Calculated properties

| formula | space group | case | theory | result |
|---|---|---|---|---|
| SrInP | P4/nmm | - | HSE | DOS near EF (about ±0.4 eV) 0.173 states/eV per atom |
| MnNiSe2 | P-3m1 | - | r²SCAN | DOS near EF (about ±0.4 eV) 0.603 states/eV per atom; degree of spin polarisation around EF -25.62 %; largest atomic spin magnetic moment 4.546 Bohr magnetons |
| FeRhNi6 | P4/mmm | Mn substituting for Fe, 1 in 4 | r²SCAN | DOS near EF (about ±0.4 eV) 0.963 states/eV per atom; degree of spin polarisation around EF -66.79 %; net μ_spin per cell 35.1 Bohr magnetons; largest atomic spin magnetic moment 3.676 Bohr magnetons |
| BaYB12 | P4/mmm | gallium on the boron site (Ga_B) (site 1 of 3), 1 in every 24 substituted | GGA-PBEsol | DOS near EF (about ±0.4 eV) 0.076 states/eV per atom |